Calculated properties

Calculations on GeSi₂ in I4₁/amd (-2% uniaxial strain along [100]) with r2SCAN meta-GGA yield an energy relative to the unstrained cell of 4.534 meV/atom and a uniaxial stress, positive in tension of -3.453 GPa. Calculations on rhombohedral barium titanium oxide (+0.75% uniaxial strain along [11-20]) with optB88-vdW yield an energy relative to the unstrained cell of 0.210 meV/atom and a uniaxial stress, positive in tension of 0.620 GPa. Calculations on Y₂HfTi₃Ir₄ in C222 (-0.8% uniaxial strain along [100]) with PET-OMAD-S (machine-learned potential) yield an energy relative to the unstrained cell of 0.578 meV/atom and a uniaxial stress, positive in tension of -1.154 GPa. With vdW-DF-cx, we obtain for Be₂SnSiAs₄ in I-4 (+0.8% biaxial strain in the (110) plane) an energy relative to the unstrained cell of 1.278 meV/atom and a mean in-plane stress, positive in tension of 1.260 GPa. With rVV10, we obtain for CdI2-type tin(IV) selenide (+3% uniaxial strain along [11-20]) an energy relative to the unstrained cell of 5.133 meV/atom and a uniaxial stress, positive in tension of 1.903 GPa. With HSE06 hybrid DFT, we obtain for Ti4RuPd in P4/mmm (-2% biaxial strain in the (001) plane) an energy relative to the unstrained cell of 10.91 meV/atom and a mean in-plane stress, positive in tension of -5.472 GPa. With DFT (PBEsol), we obtain for stannite Cu2CdSnSe4 in I-42m (-3.6% biaxial strain in the (100) plane, other dimensions held) an energy relative to the unstrained cell of 28.34 meV/atom and a mean in-plane stress, positive in tension of -5.701 GPa. Calculations on ZnPbF6 in R-3 (+2% uniaxial strain along [1-100]) with MACE-MPA-0 (machine-learned potential) yield an energy relative to the unstrained cell of 0.938 meV/atom and a uniaxial stress, positive in tension of 0.991 GPa. Calculations on Cs₃TeO₄F in P-43m (+3% biaxial strain in the (111) plane, other dimensions held) with rMS-RPBEl yield an energy relative to the unstrained cell of 3.658 meV/atom and a mean in-plane stress, positive in tension of 0.725 GPa. Calculations on Rb₂Cu₂HfS₄ in C222 (+1.5% uniaxial strain along [001]) with DFT (PBEsol) yield an energy relative to the unstrained cell of 1.180 meV/atom and a uniaxial stress, positive in tension of 1.073 GPa. Calculations on elpasolite CABB (+0.5% biaxial strain in the (001) plane) with PET-OMat-S (machine-learned potential) yield an energy relative to the unstrained cell of 0.124 meV/atom and a mean in-plane stress, positive in tension of 0.119 GPa. Calculations on RbCO₃ in R-3c (-3.6% biaxial strain in the (11-20) plane) with DFT (PBEsol) yield an energy relative to the unstrained cell of 3.601 meV/atom and a mean in-plane stress, positive in tension of -0.839 GPa. Calculations on Ge₅Si₃ in R3m (+1.2% uniaxial strain along [11-20]) with GFN1-xTB (tight binding) yield an energy relative to the unstrained cell of 1.043 meV/atom and a uniaxial stress, positive in tension of 1.175 GPa. With r2SCAN meta-GGA, we obtain for calcium indate in Cmcm (+0.5% biaxial strain in the (100) plane) an energy relative to the unstrained cell of 0.647 meV/atom and a mean in-plane stress, positive in tension of 1.630 GPa. With optB88-vdW, we obtain for HfPtPdCu in I-4m2 (+2.4% biaxial strain in the (001) plane) (remark: doubtful) an energy relative to the unstrained cell of 10.65 meV/atom. Calculations on Hf₂GeS₄Se₂ in Cm (-1.5% uniaxial strain along [010]) with DFT-LDA yield an energy relative to the unstrained cell of 1.971 meV/atom and a uniaxial stress, positive in tension of -1.798 GPa.